{"formula": "PdPtTe10", "sg": "#2", "xc": "BEEF-vdW", "calculated band gap [eV]": 0.00}
{"formula": "ScMo2B6", "sg": "P6/mmm", "xc": "PBEsol+DMFT", "calculated band gap [eV]": 0.00}
{"formula": "YCuSSe", "sg": "Cmm2", "xc": "DD-r2SCANH", "calculated band gap [eV]": 2.10}
{"formula": "MgLi2SiTe4", "sg": "I-42m", "case": "+2% uniaxial strain along [100], other dimensions held", "xc": "r2SCAN0", "calculated band gap [eV]": 3.08}